Computed values

## Co3NiPtCu3Al8 [Pmm2]
DFT-LDA results
remark: doubtful: it includes the strain energy of another functional's geometry
heat of formation: -0.5 eV per atom

## AuCuSn₂ [#156]
PET-OMAD-S (machine-learned potential) results
heat of formation: -0.1 eV per atom

## Pd2Si [P-62m]
SevenNet-0 (machine-learned potential) results
remark: doubtful: it relaxed to a cell whose proportions differ from the given one's by over 8%
heat of formation: -0.7 eV per atom
lab value: formation enthalpy -240 kJ/mol (298 K)

## InAl₂PAs₂ [#119]
DFT-LDA results
remark: doubtful: it includes the strain energy of another functional's geometry
heat of formation: -0.4 eV per atom

## HfPdSi [#62]
MACE-MPA-0 (machine-learned potential) results
heat of formation: -1.0 eV per atom

## CdHgZnTe₃ [#44]
r²SCAN results
heat of formation: -0.4 eV per atom

## Hf₂SSe₂Te [#156]
r²SCAN+D3(BJ) results
heat of formation: -1.5 eV per atom

## rutile germania
r²SCAN results
heat of formation: -1.8 eV per atom
lab value: formation enthalpy -580 kJ/mol, or -2 eV/atom (tetragonal, 298 K)